Calculated properties

crystal  symmetry  case  functional  remark  result
CuAl  C2/m, monoclinic  Co$_\text{Al}$ defect, the 4i Al site whose nearest neighbor is Cu at 2.43 Å, cell with β = 125°  GGA-PBEsol  not checked against measurements  ΔE$_f$ relative to the most stable Co site (Cu-rich limit set by E$_f$ = 0 for a native defect) 1.73 eV; ΔE$_f$ relative to the most stable Co site (Al-rich limit set by E$_f$ = 0 for a native defect) 2.66 eV; relative formation energy of Co (most stable site = 0) at chemical potentials midway between the two limits 2.20 eV
Mo$_3$Al  Pm$\bar{3}$n, cubic  Co$_\text{Mo}$ defect  RPBE  not checked against measurements; it's magnetic in only some functionals  ΔE$_f$ relative to the most stable Co site (Mo-rich limit set by E$_f$ = 0 for a native defect) 1.30 eV; ΔE$_f$ relative to the most stable Co site (Al-rich limit set by E$_f$ = 0 for a native defect) 0.00 eV; relative formation energy of Co (most stable site = 0) at chemical potentials midway between the two limits 0.04 eV
Mo3Si  Pm-3n  Co on Mo's site  RPBE  not checked against measurements; it's magnetic in only some functionals  ΔE$_f$ relative to the most stable Co site (Mo-rich limit set by E$_f$ = 0 for a native defect) 1.87 eV; ΔE$_f$ relative to the most stable Co site (Si-rich limit set by E$_f$ = 0 for a native defect) 0.00 eV; relative formation energy of Co (most stable site = 0) at chemical potentials midway between the two limits 0.14 eV
nickel disilicide  Fm$\bar{3}$m, cubic  Co$_\text{Ni}$ defect  RPBE  not checked against measurements; the real crystal may never be dilute in its defects  ΔE$_f$ relative to the most stable Co site (Ni-rich limit set by E$_f$ = 0 for a native defect) 0.00 eV; ΔE$_f$ relative to the most stable Co site (Si-rich limit set by E$_f$ = 0 for a native defect) 0.00 eV; relative formation energy of Co (most stable site = 0) at chemical potentials midway between the two limits 0.00 eV